DFT results

1. LiHg2BSe4 in I-4, +1.5% biaxial strain in the (001) plane: PET-MAD-S 1.6 (machine-learned potential) (remark: without LO-TO splitting) highest Γ-point phonon frequency 535 cm^-1
2. WIrTiAl in F$\bar{4}$3m: MACE-MPA-0 (machine-learned potential) (remark: without LO-TO splitting) highest Γ-point phonon frequency 293 cm^-1
3. Zr$_2$MoSe$_3$Te$_3$ in P3m1: r2SCAN+rVV10 (remark: without LO-TO splitting) highest Γ-point phonon frequency 269 cm^-1
4. HfSeH$_2$ in Pmn2$_1$, uniaxial strain ε = +1% along [100]: DFT-PBEsol (remark: without LO-TO splitting) highest Γ-point phonon frequency 1380 cm^-1
5. tetrafluorogermane in I$\bar{4}$3m, under an applied pressure of 3 GPa: DFT (LDA) (remark: without LO-TO splitting) highest Γ-point phonon frequency 754 cm^-1
6. Mg$_2$Cd$_3$ZnSe$_6$ in P$\bar{4}$m2: DFT-r2SCAN (remark: without LO-TO splitting) highest Γ-point phonon frequency 326 cm^-1
7. Ba$_4$Mg$_2$BiAsSb$_2$ in Pm: DFT-PBEsol (remark: without LO-TO splitting) highest Γ-point phonon frequency 261 cm^-1
8. alpha-yttrium dicarbide: CHGNet 0.3.0 (machine-learned potential) (remark: without LO-TO splitting) highest Γ-point phonon frequency 1598 cm^-1
9. Ga$_2$NP in R3m: DFT-r2SCAN (remark: without LO-TO splitting) highest Γ-point phonon frequency 640 cm^-1
10. potassium hydride in R3m: DFT-r2SCAN (remark: without LO-TO splitting) highest Γ-point phonon frequency 812 cm^-1
11. Ag$_3$VTe$_4$ in P$\bar{4}$3m, (110)-plane biaxial strain: -2%: HISS (remark: without LO-TO splitting) highest Γ-point phonon frequency 280 cm^-1
12. Hf3Sb in Pm-3n, on the lattice of Ti3Sb: DFT-r2SCAN (remark: without LO-TO splitting) highest Γ-point phonon frequency 225 cm^-1
13. Ta2V3Mn in R-3m: DFT-HSE06 (remark: without LO-TO splitting) highest Γ-point phonon frequency 429 cm^-1
14. KCu$_3$O$_2$ in P$\bar{3}$m1: DFT-r2SCAN (remark: without LO-TO splitting) highest Γ-point phonon frequency 642 cm^-1
15. Ni$_5$Pb in R32: DFT-PBEsol (remark: without LO-TO splitting) highest Γ-point phonon frequency 260 cm^-1
16. NbRu$_5$Al$_4$ in P4/mmm: DFT-PBEsol (remark: without LO-TO splitting) highest Γ-point phonon frequency 356 cm^-1
17. GaBP$_2$ in P3m1, uniaxial strain ε = +2% along [1$\bar{1}$00]: DFT-PBEsol (remark: without LO-TO splitting) highest Γ-point phonon frequency 705 cm^-1
18. Sn2Pt2S7Te in Cm, +3.6% shear strain between [001] and [010]: DFT-PBEsol (remark: without LO-TO splitting) highest Γ-point phonon frequency 333 cm^-1
19. CaYZn$_2$Ga$_4$ in Amm2: DFT-PBEsol (remark: without LO-TO splitting) highest Γ-point phonon frequency 227 cm^-1
20. Pt$_2$NiIn in P4/mmm: PET-OMat-S (machine-learned potential) (remark: without LO-TO splitting) highest Γ-point phonon frequency 193 cm^-1
21. WMoS$_3$Te in P3m1: rVV10 (remark: without LO-TO splitting) highest Γ-point phonon frequency 426 cm^-1
22. SnGe$_3$Si$_2$N$_8$ in R3m: PET-OMat-S (machine-learned potential) (remark: without LO-TO splitting) highest Γ-point phonon frequency 914 cm^-1
23. SrCa$_2$O$_3$ in P$\bar{3}$m1, under an applied pressure of 3 GPa: DFT (LDA) (remark: without LO-TO splitting) highest Γ-point phonon frequency 521 cm^-1
24. YPt3Ge in P4mm: DFT-HSE06 (remark: without LO-TO splitting) highest Γ-point phonon frequency 300 cm^-1